{"formula": "intermetallic Ag₂Zn₃Ga₂", "sg": "C2/m", "case": "(001) face, 19.6 Å thin film", "xc": "HSE06", "work function [eV]": 4.33}